Calculated properties

| Compound | Space group | Case | Theory | Remark | ZPE-uncorrected E$_{bind}$(He_i–vacancy) with attraction taken as positive [eV] | Trapping energy of interstitial helium at the vacancy (positive if trapping is favourable, including r2SCAN zero-point energy) [eV] |
|---|---|---|---|---|---|---|
| RuO$_{2}$ | P4$_{2}$/mnm | He bound to the Ru vacancy, He coordinated by 6 O | PBEsol on rescaled r2SCAN geometries | not checked against measurements; run without spin, though r2SCAN would give the crystal moments | 1.49 | 1.53 |